Computed values

ωB97M-V//ωB97X-D3(BJ) run on vapor-phase ligand metathesis of TiH3Cl with SiH4 giving TiH4 and SiH3Cl finished: transmission coefficient κ (Eckart tunneling, highest TS, 100 °C) = 1, transmission coefficient κ (Eckart tunneling, highest TS, 200 °C) = 1, transmission coefficient κ (Eckart tunneling, highest TS, 300 °C) = 1, transmission coefficient κ (Eckart tunneling, highest TS, 400 °C) = 1
HSE06 on r2SCAN geometries run on Si (Fd-3m), interstitial Si at the Frank partial of vacancy type, Burgers vector 1/3⟨111⟩, line along ⟨110⟩, fault plane (111), core structure: 5/7 ring, with every atom fourfold, one defect per 15.4 Å of line (remark: the same calculation in r2SCAN missed its lab check; may include the metastable core's own relaxation) finished: binding energy to the dislocation (positive = attractive) for a mid-gap Fermi level, charge state 0 at the core and +2 in the bulk = 2.82 eV, defect–dislocation interaction energy at defect charge q = 0, with attraction counted as positive = 3.12 eV
PBEsol on r2SCAN+rVV10 geometries run on a free-standing (111) film of 6 cation layers cut from monoclinic (P21/c) HfO2, bare, doped with 1 La for Hf and 1 interstitial H per 49 Å² cell, dopants in the middle layers (remark: not checked against measurements) finished: energy to dissolve hexagonal La2O3 along with H2O in the host and precipitate monoclinic HfO2 = 0.853 eV per La, size of the change in the vacuum-level discontinuity caused by doping = 0.04 eV
r2SCAN+rVV10//rev-vdW-DF2 run on Al(CH3)3_ad → Al(CH3)2_ad + CH3_ad on Cl-precovered RuAl(100) (Al-term., 5.6 Cl_ad/nm²), 1.07 nm² cell (remark: this method puts whole depositions too far uphill; the search may have missed a lower arrangement of the layer) finished: reaction energy at infinite separation of the adsorbed species = -0.02 eV
rev-vdW-DF2//r2SCAN+rVV10 run on Ge(100)-(2×1), with one OH and one H on each dimer, and every OH on the same side of the row, reaction O-H* + SiH(NMe2)3 → O-SiH(NMe2)2* + HNMe2 (first ligand exchange), 1.28 nm² cell (remark: not checked against measurements) finished: adsorption energy before reaction (negative if bound) = -0.79 eV, E(separated products) − E(separated reactants) = -0.89 eV, reaction energy at the most stable site found, from separated reactants to separated products = -1.07 eV, pre-desorption reaction energy, from separated reactants to adsorbed products = -1.01 eV, desorption energy of the gas-phase product = 0.12 eV
LC-ωPBE-D3(BJ)/SMD//B3LYP-D4 with no outer waters run on aqueous conversion of [Ti(C3H2O4)2(OH)2]²⁻ (octahedral, singlet, ligand bound by 4 carboxyl O) to [TiO(C3H2O4)2]²⁻ (square pyramidal, singlet, ligand bound by 4 carboxyl O), balanced by liquid water; ligand, in any protonation state: malonate (remark: not checked against measurements) finished: ΔG° at 25 °C = -7.6 kJ/mol
r²SCAN run on Ru (P63/mmc, no. 194), ordered alloy with Zn on 1 of 16 Ru sites, neutral Ru15Zn cell of symmetry P-6m2, in tension along [0001], other stresses relaxed (remark: run without spin, though a magnetic state lies lower at the highest stress) finished: [2-1-10] lateral strain at a longitudinal tensile strain of 15% = -2.9 %, [2-1-10] lateral strain at a longitudinal tensile strain of 17.5% = -3.3 %
r²SCAN run on C (Fd-3m, no. 227), substitutional Ni impurity, charge +2 finished: Ni displacement from the ideal lattice site = 0.00 angstrom